According to r²SCAN+rVV10, wurtzite Al₀.₈₆Sc₀.₁₄N(0001) sandwiched between short-circuited N-terminated WN(0001) electrodes (8 cation planes thick, ordered alloy with zigzag chains of the rarer cation, NiAs-type WN strained to fit the film, abrupt single-domain model) (remark: not checked against measurements; an electrode reconstructed) has a fraction of the bulk out-of-plane polarization retained at the center of the film of 101 %.
At the r²SCAN+rVV10 level, a Pca2_1 HfO₂(111) ferroelectric capacitor with Ag(111) electrodes under short-circuit boundary conditions (6 cation planes thick, fcc Ag strained to fit the film, abrupt single-domain model, polarization counted from cubic fluorite) (remark: not checked against measurements; the electrode is strained by up to 7.0%; an electrode reconstructed) shows a fraction of the bulk out-of-plane polarization retained at the center of the film of 82 %.
According to r²SCAN+rVV10, a shorted capacitor of wurtzite Al₀.₆₇Sc₀.₃₃N (0001) on Mo(110) and under Al(111) (8 cation planes thick, ordered alloy with zigzag chains of the rarer cation, bcc Mo and fcc Al strained to fit the film, abrupt single-domain model, polarized away from the top interface) (remark: not checked against measurements; an electrode reconstructed) has a fraction of the bulk out-of-plane polarization retained at the center of the film of 103 %.
According to r²SCAN+rVV10, a shorted capacitor of wurtzite Al0.67Sc0.33N (0001) on Pt(111) and under Hf-ended HfN(111) (8 cation planes thick, ordered alloy with zigzag chains of the rarer cation, fcc Pt and rock-salt HfN strained to fit the film, abrupt single-domain model, polarized away from the top interface) (remark: not checked against measurements) has a fraction of the bulk out-of-plane polarization retained at the center of the film of 106 %.
At the r²SCAN+rVV10 level, a polar Pca2_1 Hf₀.₅Zr₀.₅O₂(111) slab between the (0001) faces of two ruthenium electrodes shorted together (6 cation planes thick, ordered alloy, hcp Ru strained to fit the film, abrupt single-domain model, polarization counted from cubic fluorite, with Ge in place of all the outermost cations at its top interface, polarized toward the top interface) (remark: not checked against measurements; the film became distorted at an interface) shows a fraction of the bulk out-of-plane polarization retained at the center of the film of 113 %.
According to r²SCAN+rVV10, a shorted capacitor of polar (Pca21) Hf0.5Zr0.5O2 (001) between Mo(110) electrodes (8 cation planes thick, ordered alloy, bcc Mo strained to fit the film, abrupt single-domain model, polarization counted from cubic fluorite, with Mg in place of all the outermost cations and 1 O removed for each outermost cation at its top interface, polarized away from the top interface) (remark: not checked against measurements; the film became distorted at an interface) has a fraction of the bulk out-of-plane polarization retained at the center of the film of 80 %.
At the r²SCAN+rVV10 level, a short-circuited Au(001)/PbZr₀.₅Ti₀.₅O₃(001)/Au(001) capacitor with a tetragonal P4mm film (16 cation planes thick, ending in (Zr,Ti)O2 below and PbO above, ordered alloy, fcc Au strained to fit the film, abrupt single-domain model, polarized away from the top interface) (remark: not checked against measurements) shows a fraction of the bulk out-of-plane polarization retained at the center of the film of 83 %.
According to r²SCAN+rVV10, a polar Pca2_1 Hf₀.₅Zr₀.₅O₂(001) slab between the (110) faces of two tungsten electrodes shorted together (8 cation planes thick, ordered alloy, bcc W strained to fit the film, single domain, polarization counted from cubic fluorite, with Ga in place of all the outermost cations and 1/2 O removed for each outermost cation at its top interface, polarized toward the top interface) (remark: not checked against measurements; an interface reacted) has a fraction of the bulk out-of-plane polarization retained at the center of the film of 105 %.